Calculated properties

formula; system; theory; remark; result
baddeleyite-type HfO₂; V_Hf center, total magnetic moment 0 μB for q = -2 and 1 μB for q = -3, metastable configuration at q = -2; DFT-HSE06; "one charge is never the lowest (negative U); the carrier changes its orbital on the way; one vibration describes it poorly; the host also self-traps holes; from an extrapolated curve; such barriers missed their lab check, and real ones can be far lower"; Marcus-theory energy barrier to hole capture, initial charge -3 0.21 eV
GaN; Niᵢ center, spin magnetic moments of 2 and 1 μB in charge states +2 and +1, respectively; HISS; "the carrier changes its orbital on the way; such barriers missed their lab check, and real ones can be far lower"; "electron capture barrier from Marcus theory (initial charge state +2) 0.63 eV; classical barrier for hole capture at charge state +1 (configuration-coordinate diagram) 0.08 eV; Marcus-theory energy barrier to hole capture, initial charge +1 0.07 eV"